First-principles data

LiRh₆Si₄ (P6̄m2, No. 187) was studied in r2SCAN meta-GGA, where its density equals 7.966 g/cm³, its mean distance to the nearest neighbour equals 2.449 Å, its lattice constant a equals 6.995 Å, its lattice constant c equals 3.624 Å and its mean distance from the Li site to its 12 nearest neighbours equals 2.987 Å.